DFT results

Within RPBE, a sheet of WMoS4 (+1.5% biaxial strain in its plane) is found to have an ionization potential of 5.51 eV.
A 2D form of Hf2 S3 Se3 Ti1 was studied in DFT-PBEsol, where its ionization potential equals 5.67 eV.
A 2D form of GeS (germanium(II) sulfide) was studied in DFT-PBEsol, where its ionization potential equals 4.54 eV.
A 2D form of MoTe₂ (molybdenum(IV) telluride) was studied in DFT-PBEsol, where its ionization potential equals 4.89 eV.
A 2D form of PI₃ (phosphorus(III) iodide) was studied in DFT-PBE, where its ionization potential equals 6.02 eV.
Within vdW-DF-cx, a 2D form of Ge1 Sb2 Se4 (remark: doubtful) is found to have an ionization potential of 4.84 eV.
A sheet of Ga2SeS (+1% biaxial strain in its plane) was studied in HSE06@PBE (remark: doubtful), where its ionization potential equals 6.58 eV.
Within AM05, a 2D form of Br6 Ga1 Sb1 is found to have an ionization potential of 6.43 eV.
A 2D form of Ge1 S4 Sb2 was studied in rev-vdW-DF2 (remark: doubtful), where its ionization potential equals 6.19 eV.
Within DFT-PBE, a 2D form of Bi2 In1 Sb1 Te6 (+1% equibiaxial in-plane strain) (remark: doubtful) is found to have an ionization potential of 5.30 eV.
A 2D form of WTe₂ (tungsten telluride) was studied in DFT-PBE, where its ionization potential equals 4.70 eV.
Within DFT-PBEsol, a sheet of Bi5SbSeTe8 (+1% biaxial strain in its plane) is found to have an ionization potential of 5.30 eV.
Within DFT-PBE, a 2D form of Hf1 S3 Se1 Sn1 (in-plane uniaxial ε = -0.8%, ⊥ shortest lattice translation) is found to have an ionization potential of 6.39 eV.
Within PBE0@PBE, a 2D form of MoS₂ (molybdenum(IV) sulfide) is found to have an ionization potential of 6.46 eV.
Within DFT-PBE, a 2D form of Mn1 Ni1 P2 S6 (uniaxial ε = -2% along the shortest lattice translation) is found to have an ionization potential of 5.24 eV.
A 2D form of PbSnO₂ (lead tin oxide) was studied in r2SCAN+rVV10 (remark: doubtful), where its ionization potential equals 5.30 eV.
Within PW91, a 2D form of S1 Se1 Zr1 (remark: doubtful) is found to have an ionization potential of 6.01 eV.
Within DFT-PBEsol, a 2D form of SnO (stannous oxide) (+1% equibiaxial in-plane strain) is found to have an ionization potential of 5.45 eV.
Within hybrid DFT (HSE06), a sheet of CrSBr (+2.4% uniaxial strain in its plane, at right angles to a shortest lattice vector) is found to have an ionization potential of 7.13 eV.
A 2D form of Se1 Te1 V1 (-1% equibiaxial in-plane strain) was studied in DFT-PBEsol, where its ionization potential equals 5.22 eV.
A 2D form of CdCl₂ (cadmium(II) chloride) was studied in DFT (LDA), where its ionization potential equals 8.15 eV.
Within DFT (LDA), a 2D form of PdSeO₃ (palladium(II) selenite) is found to have an ionization potential of 5.58 eV.
A sheet of WS2 (+2% biaxial strain in its plane) was studied in DFT (r2SCAN), where its ionization potential equals 5.76 eV.
A 2D form of S1 Se3 Zr2 (keeping the Sn₂SSe₃ lattice) was studied in hybrid DFT (HSE06) (remark: doubtful), where its ionization potential equals 6.23 eV.